compound & space group & case & method & calculated E_gap [eV] \\
\hline
orthorhombic ordered Hf0.5Zr0.5O2 & Cmmm & (100) biaxial strain, ε = +0.5% & PBE0 & 6.01 \\